Computed values

| Crystal | Space group | Case | Theory | Calculated VBM–CBM gap [eV] |
|---|---|---|---|---|
| hexagonal Co3Ni | P-6m2, #187 | +1% equibiaxial strain in (0001), other strain components zero | PBEsol+DMFT | 0.00 |
| tetragonal UNTe | P4/nmm, #129 | - | HSE06+D3(BJ) | 0.00 |
| AuAsS | Pca21 | -1.5% biaxial strain in the (001) plane | HSE06+D3 | 0.88 |
| monoclinic C5H13Cl3N2Mn | P2_1, #4 | - | rVV10 | 2.44 |